A C atom (bonded to 2 H, C and Ga, and to Ti of the surface; one of 2 alike) of intact adsorbed GaEt3 on clean TiN(100) (coverage 0.86 × 10¹⁴ cm⁻²) was studied in r²SCAN ΔSCF on r²SCAN+rVV10 geometries (remark: not checked against measurements), where its initial-state part of the C 1s shift (relative to C bonded to 2 H, C and Ga in gaseous GaEt3, after adding the adsorbate-free surface's work function) equals -0.09 eV.